Computed values

Formula & Theory & Remark & h_H above the outer atomic plane (q = 0) [Å] & q$_{Bader}$(H), charge state 0 [e] & μ$_{spin}$, net, at charge -1 [Bohr magnetons] & Shortest H–Se interatomic distance at charge -1 [Å] & h_H above the outer atomic plane (q = -1) [Å] & q$_{Bader}$(H), charge state -1 [e] \\
\hline
an adatom of H on free-standing monolayer WSe2 (2H) under 2% biaxial compression & HSE06 & the same atoms are lower as another defect; such sites, shapes and spins missed their lab check & 1.15 & -0.08 & 0.0 & 1.65 & 1.19 & -0.20 \\